First-principles data

Formula & System & Functional & Remark & Result \\
\hline
homogeneous gas-phase protolytic reaction between AlCl₂F and HCl producing AlCl₃ and HF & - & ωB97X-D3(BJ) & - & r_Al–Cl (new bond in product 1) 2.07 Å; Mayer's bond order for the new aluminum-chlorine bond in the first-listed product 1.27; Hirshfeld partial charge on the Al atom of the first product 0.54 e; r(H–F) for the bond formed in the second product 0.93 Å; Mayer bond order of the second product's new hydrogen–fluorine bond 0.97 \\
bare (111)-oriented copper surface & N atom (in C2H6N; bonded to 2 C, and to 2 Cu of the surface) of the adsorbed product of the step Ta(NMe2)5 → Ta(NMe2)4* + NMe2*, at a coverage of 1.14/nm² & r2SCAN on r2SCAN+rVV10 geometries & the product may have lower forms; the hole is probably overscreened in this small cell & Bader atomic charge q(N) in the core-hole final state, hole charge counted -1.15 e; number of electrons gained by the adsorbate on core-hole formation from Bader analysis, which overestimates the charge transfer 0.63 \\